Simulation summary

We ran RS-DDH on wolframite-type MgWO4 (space group P2/c) (-0.5% axial strain in the [010] direction) and found that its calculated energy band gap is 5.49 eV. Measurements on unstrained MgWO4 (wolframite, P2/c) find a band gap of 4.06 eV (direct, optical absorption).

When rhombohedral In6WO12 (space group R-3) (under uniaxial strain of +3.6% in the [0001] direction, other dimensions fixed) is calculated with HSE06@PBE, the calculated energy band gap is 3.19 eV.